Computed values

Task: estimate the G₀W₀@r2SCAN, plus r2SCAN's shift by spin-orbit coupling result for the cesium mercury tin selenide Cs2HgSn3Se8 in P2_12_12_1, no. 19 (at the r2SCAN+rVV10 geometry).
Answer: computed least direct gap 2.19 eV
When it is measured, the band gap is 1.96 eV (orthorhombic).

Task: estimate the PBE+D3 result for NaNO2 in Imm2.
Answer: isotropic shear modulus 11.9 GPa, isotropic Young's modulus 31.4 GPa, isotropic Poisson's ratio 0.314, elastic constant C11 33.8 GPa, elastic constant C12 21.9 GPa and elastic constant C13 11.5 GPa